DFT results

* (110) ordered Zr₀.₅Ti₀.₅O₂ surface (Pmc2₁, orthorhombic), 7.2 Å film: rigid-ion Morse (force field) E_surf 0.82 J m-2